Computed values

When As3Ga4N (#215) is calculated with r²SCAN, the formation energy is -0.28 eV per atom.
We ran r2SCAN+rVV10 on LiScTe2 (#164) and found that its formation energy is -1.40 eV per atom.
When CoGaSe3 (#31) (no spin) is calculated with r2SCAN+rVV10, the formation energy is -0.48 eV per atom.
When FeO3Sc (#194) is calculated with r2SCAN+U, the formation energy is -2.79 eV per atom.
We ran r²SCAN on BaK2O3Sr (#11) (no spin) and found that its formation energy is -1.98 eV per atom.
When NiO5ZnZr (#129) is calculated with r2SCAN+U, the formation energy is -1.80 eV per atom.
When Ta2Ir5Si (P4/mmm) is calculated with r²SCAN, the formation energy is -0.64 eV per atom.
When Mg4HfN4 (C2/m) is calculated with r²SCAN, the formation energy is -1.17 eV per atom.